DFT results

- Sc4TiN5 [R-3m], spin-orbit: if heavy: r²SCAN logarithmic moment ω_log of the Eliashberg spectral function at the r2SCAN level, after any spin-orbit correction 38.0 meV, clean-limit λL (r2SCAN, SOC-corrected where applicable) 71 nm, intrinsic coherence length ξ0 (r²SCAN, SOC-corrected where applicable) 1740 nm, λ⟨ω²⟩ (r2SCAN, with any SOC correction) 766 meV²
- hcp Mg, spin-orbit: if heavy: r²SCAN logarithmic moment ω_log of the Eliashberg spectral function at the r2SCAN level, after any spin-orbit correction 21.0 meV, product λ⟨ω²⟩ of EPC constant and mean square phonon frequency 132.9 meV²
- MgPd2In3 [P-4m2], spin-orbit: if heavy: r²SCAN logarithmic moment ω_log of the Eliashberg spectral function at the r2SCAN level, after any spin-orbit correction 11.1 meV, λ⟨ω²⟩ (r2SCAN, with any SOC correction) 68 meV²
- Sc2TiN3 [C2/m], spin-orbit: if heavy: r²SCAN logarithmic moment ω_log of the Eliashberg spectral function at the r2SCAN level, after any spin-orbit correction 43.6 meV, clean-limit λL (r2SCAN, SOC-corrected where applicable) 46 nm, intrinsic coherence length ξ0 (r²SCAN, SOC-corrected where applicable) 2219 nm, λ⟨ω²⟩ (r2SCAN, with any SOC correction) 891 meV²
- RbNa3Ag8 [P3m1], spin-orbit: if heavy: r²SCAN logarithmic moment ω_log of the Eliashberg spectral function at the r2SCAN level, after any spin-orbit correction 8.8 meV, product λ⟨ω²⟩ of EPC constant and mean square phonon frequency 25.9 meV²